We ran HSE06 on the (101) surface of Ba9Ga4 [I4/m] (10.4 Å film) and found that its density of states within about 0.2 eV of the Fermi energy is 0.701 states/eV per atom. When tetragonal Al4 Co1 Ni2 Ru1 [P4/mmm, #123] is calculated with GGA-PBEsol, the density of states within about 0.4 eV of the Fermi energy is 0.410 states/eV per atom, the spin polarization ratio near the Fermi energy is -2.17 % and the maximum site-projected spin moment is 0.529 μB. We ran BEEF-vdW on neutral antisite tellurium on the sulfur sublattice (site 6 of 6) in triclinic ordered Hf<sub>0.6</sub>Zr<sub>0.4</sub>S<sub>1.2</sub>Te<sub>0.8</sub> [P1, #1] (30-atom simulation cell, with respect to the elemental phases) (remark: doubtful: it includes the strain energy of another functional's geometry) and found that its ΔE<sub>f</sub> is 1.29 eV. Experimentally, CdS (phase not stated) has an ionisation energy of 7.26 eV (photothreshold). When the (11-20) surface of rhombohedral CdS (cadmium sulphide) [R3m, #160] (slab thickness = 6.2 Å) is calculated with r2SCAN+D3(BJ), the VBM depth below vacuum is 6.24 eV. When the neutral sulfur self-interstitial in trigonal ordered PtS<sub>0.8</sub>Se<sub>1.2</sub> [P-3m1, #164] (simulation box of 45 atoms) is calculated with r2SCAN+D3(BJ), the calculated energy of the lowest unoccupied state relative to the highest occupied state is 0.152 eV. When an arsenic atom occupying a silicon lattice site (site 1 of 4) in tetragonal Fe3 Mn1 Si8 [P4/mmm, #123] (6.25% As substitution) is calculated with GGA-PBEsol, the density of states within about 0.4 eV of the Fermi energy is 0.456 states/eV per atom, the spin polarization ratio near the Fermi energy is 5.01 % and the maximum site-projected spin moment is 0.170 μB. When rhombohedral Ga1 N1 V6 [R-3, #148] is calculated with GGA-PBEsol, the atomic volume is 12.3 Å3/atom. When a germanium atom occupying an oxygen lattice site (site 3 of 3) in monoclinic CaV<sub>2</sub>O<sub>6</sub> (calcium metavanadate) [C2/m, #12] (substituted fraction x = 1/18) is calculated with r2SCANh (remark: doubtful), the calculated largest energy gap near the Fermi level is 1.827 eV. When the (110) surface of monoclinic Fe1 Ni4 Pd1 [C2/m, #12] (slab thickness = 12.8 Å) is calculated with GGA-PBEsol, the density of states within about 0.2 eV of the Fermi energy is 1.130 states/eV per atom, the spin polarization ratio near the Fermi energy is -68.10 % and the maximum site-projected spin moment is 2.947 μB. When a cobalt atom occupying a copper lattice site in tetragonal Cu1 Ga1 Ta4 [I422, #97] (substituted fraction x = 1/4) is calculated with HSE06, the density of states within about 0.4 eV of the Fermi energy is 0.535 states/eV per atom. We ran LDA on the (101) surface of tetragonal Bi1 Ga2 Sn2 [I4/mmm, #139] (slab thickness = 7.5 Å) (remark: doubtful: it includes the strain energy of another functional's geometry) and found that its surface energy σ is 0.44 J/m^2. We ran HSE12+SOC on the (110) surface of tetragonal Al2 As1 Bi1 [I-42d, #122] (slab thickness = 6.4 Å) and found that its VBM depth below vacuum is 5.06 eV. When tetragonal Cr2 Ir9 Ni1 [P4/mmm, #123] is calculated with r²SCAN (remark: doubtful), the density of states within about 0.4 eV of the Fermi energy is 0.818 states/eV per atom, the spin polarization ratio near the Fermi energy is 19.01 % and the maximum site-projected spin moment is 2.348 μB. We ran r2SCAN+SOC on the (0001) surface of rhombohedral Nb4 W3 [R-3m, #166] (slab thickness = 6.5 Å) and found that its surface energy σ is 3.59 J/m^2. We ran AM05 on a neutral missing titanium atom in tetragonal Au2 Sn1 Ti1 [P4/mmm, #123] (simulation box of 32 atoms) and found that its density of states within about 0.4 eV of the Fermi energy is 0.695 states/eV per atom. We ran r²SCAN on orthorhombic Al3 Au2 Ni1 Sc2 Zr1 [Amm2, #38] and found that its formation energy per atom is -0.78 eV per atom. We ran r²SCAN on the (010) surface of FeAsTe [P21/c] (6.0 Å film) and found that its CBM depth below vacuum is 4.99 eV. When a lutetium atom occupying a scandium lattice site (site 1 of 2) in cubic scandia [Ia-3, #206] (substituted fraction x = 1/16) is calculated with r2SCAN-L (remark: doubtful: it includes the strain energy of another functional's geometry), the energy of substitution is 0.18 eV. When a free-standing 2D crystal of monoclinic Br4 Cd1 Ge1 [C2/m, #12] (thickness of 2 layers) is calculated with HSE06, the calculated lowest direct band-gap energy E<sub>dir</sub> is 3.782 eV. When the (110) surface of full-Heusler HfNi<sub>2</sub>Sn (slab thickness = 8.8 Å) is calculated with r2SCAN+rVV10, the work function φ is 4.30 eV. We ran vdW-DF-cx on orthorhombic Sn1 Ti3 [Pmmn, #59] and found that its density of states within about 0.4 eV of the Fermi energy is 1.140 states/eV per atom. We ran WC on the (110) surface of orthorhombic Ba1 Pd1 Sr3 [Cmc2<sub>1</sub>, #36] (slab thickness = 7.4 Å) (remark: doubtful: it includes the strain energy of another functional's geometry) and found that its surface energy σ is 0.72 J/m^2. When a neutral missing platinum atom (site 3 of 3) in orthorhombic Ga3 La2 Pt4 Si1 [C222, #21] (simulation box of 30 atoms) is calculated with SCAN+rVV10, the density of states within about 0.4 eV of the Fermi energy is 0.502 states/eV per atom. We ran PBEsol+DMFT on Fe11RuSi2 [Pm] (middle pair) and found that its maximum long-time d-shell magnetic moment in the paramagnetic phase is 2.311 μB and its instantaneous d-shell moment (maximum over sites) is 2.605 μB.